Computed values

Calculations on a-B₂O₃-Al₂O₃-CaO (31.6 mol% Al₂O₃ and 24.6 mol% CaO, balance B₂O₃) with r²SCAN (remark: a learned potential made the glass) yield a static dielectric constant of 6.32.

Calculations on a-ZnO-GeO₂-WO₃-Ga₂O₃ (23.7 mol% GeO₂, 20.6 mol% WO₃ and 3.1 mol% Ga₂O₃, balance ZnO) with r²SCAN (remark: a learned potential made the glass) yield a static dielectric constant of 10.7.

Calculations on a-HfO₂-Nb₂O₅ (33.3 mol% Nb₂O₅, balance HfO₂) with r2SCAN+rVV10 (remark: a learned potential made the glass) yield a density of 6.602 g/cm³, a Young's modulus of 104 GPa, a mean coordination of the cations of 6.09, a mean bond length of 2.046 Å and a formation energy of -3.25 eV/atom.

With r²SCAN, we obtain for amorphous Si15Ge5Te45S35 (remark: a learned potential made the glass) a static dielectric constant of 11.1.

With r²SCAN, we obtain for a-As₁₅S₅Sb₃₅Se₄₅ (remark: a learned potential made the glass) a static dielectric constant of 25.8.

With r2SCAN+rVV10, we obtain for a-As₃₀Ge₂₀Sb₁₈Te₃₂ (remark: a learned potential made the glass) a density of 5.463 g/cm³, a Young's modulus of 26.9 GPa, a mean coordination of 2.97, a mean bond length of 2.658 Å and a formation energy of 0.0765 eV/atom.

Calculations on a-ZnO-WO₃-GeO₂-SiO₂ (20 mol% WO₃, 15 mol% GeO₂ and 15 mol% SiO₂, balance ZnO) with r2SCAN+rVV10 (remark: a learned potential made the glass) yield a density of 5.206 g/cm³, a Young's modulus of 64.8 GPa, a mean coordination of the cations of 4.49, a mean bond length of 1.873 Å and a formation energy of -2.05 eV/atom.

With r2SCAN+rVV10, we obtain for amorphous K₂O/Y₂O₃-doped SiO₂ (10.2 mol% K₂O and 9.6 mol% Y₂O₃) (remark: a learned potential made the glass) a density of 2.798 g/cm³, a Young's modulus of 54.7 GPa, a mean coordination of the cations of 4.95, a mean bond length of 2.091 Å and a formation energy of -3.05 eV/atom.

With r²SCAN, we obtain for a-SiO₂-B₂O₃ (27.4 mol% B₂O₃, balance SiO₂) (remark: a learned potential made the glass) a static dielectric constant of 3.62.

With r2SCAN+rVV10, we obtain for a-SiO₂-GeO₂-Y₂O₃ (28.3 mol% GeO₂ and 4.7 mol% Y₂O₃, balance SiO₂) (remark: a learned potential made the glass) a density of 2.962 g/cm³, a Young's modulus of 63.2 GPa, a mean coordination of the cations of 4.14, a mean bond length of 1.730 Å and a formation energy of -2.67 eV/atom.

With a learned potential, we obtain for amorphous Y36Si35Al29 oxide a density of 3.577 g/cm³, a number density of 75.37 atoms/nm³ and a mean coordination of the cations of 5.036.

With r2SCAN+rVV10, we obtain for a-ZrO₂-Bi₂O₃-Nb₂O₅ (26.7 mol% Bi₂O₃ and 6.7 mol% Nb₂O₅, balance ZrO₂) (remark: a learned potential made the glass) a density of 6.794 g/cm³, a Young's modulus of 87.7 GPa, a mean coordination of the cations of 5.92, a mean bond length of 2.175 Å and a formation energy of -2.74 eV/atom.

Calculations on a-Si₀.₆₉B₀.₁₈Zr₀.₁₃OxNy (N/(N+O) = 0.58) with r2SCAN+rVV10 (remark: a learned potential made the glass) yield a density of 3.043 g/cm³, a Young's modulus of 139 GPa, a mean coordination of the cations of 4.04, a mean bond length of 1.755 Å and a formation energy of -1.80 eV/atom.

Calculations on a-ZrO₂-TiO₂-WO₃ (33 mol% TiO₂ and 17 mol% WO₃, balance ZrO₂) with r2SCAN with HSE06's shift (remark: a learned potential made the glass) yield a calculated Tauc gap of 4.08 eV and a refractive index at 633 nm of 2.233.

Calculations on amorphous Ge25Se75 with r2SCAN with HSE06's shift (remark: a learned potential made the glass; this method failed a lab check: Tauc gap, between like materials) yield a calculated Tauc gap of 1.70 eV.

With r2SCAN with HSE06's shift, we obtain for amorphous Si54Ti25La21 oxide (remark: a learned potential made the glass) a calculated Tauc gap of 4.44 eV and a refractive index at 633 nm of 1.831.